Computed values

crystal & symmetry & system & method & valence band maximum below the vacuum level [eV] \\
\hline
SnCaF6(001) slab & #225 & film 8.4 angstroms in thickness & r²SCAN & 9.97 \\
VLaOSe2(010) slab & #12 & film 7.8 angstroms in thickness & r²SCAN & 4.27 \\
HgAg2SiSe4(100) slab & #121 & film 11.7 angstroms in thickness & HSE & 6.40 \\
TaZrN3(100) slab & #62 & film 8.6 angstroms in thickness & EV93 & 4.86 \\